First-principles data

InAuS₃ (space group Cc)
functional: PBEsol
conduction-band effective mass: 0.71 m_e

Li₃In₂CoO₆ (space group C2/m)
functional: PBEsol
remark: doubtful
conduction-band effective mass: 2.05 m_e

GaAl₂P₂As (space group Imm2)
functional: SCAN
remark: doubtful
conduction-band effective mass: 0.34 m_e

YSc₄AlN₆ (space group C2/m)
functional: PBE
remark: doubtful: the gap is so narrow that the bands may be inverted
conduction-band effective mass: 0.26 m_e

CsPbI₂Br perovskite (space group P4/mmm)
functional: r2SCAN
conduction-band effective mass: 0.18 m_e

MgO (space group P42/mnm)
functional: LDA
conduction-band effective mass: 0.36 m_e

ordered Si₀.₅Ge₂.₅N₄ (space group R3̄m)
functional: PBE
conduction-band effective mass: 0.32 m_e

Al2SbP (space group P-4m2)
functional: PBE
conduction-band effective mass: 0.21 m_e